Calculated properties

- Rb2LiDyBr6 (space group Fm-3m): r2SCAN+rVV10 (remark: 4f levels left out) computed band gap 4.65 eV
- Ca3CoIrO6 (space group C2/c): r2SCAN+U computed band gap 0.49 eV
- LaAgOSe (space group P4/nmm): r²SCAN computed band gap 1.67 eV
- Cs2NaVF6 (space group C2/m): r2SCAN+U computed band gap 1.81 eV
- Y6Al2SiS14 (space group P3): r²SCAN computed band gap 2.85 eV
- Sc2P3N7 (space group P-421m): r²SCAN computed band gap 3.21 eV
- Li2ZnSiO4 (space group Pmn21): r²SCAN computed band gap 4.63 eV
- CoBr2·2H2O (space group C2/m): r2SCAN+U+rVV10 computed band gap 2.89 eV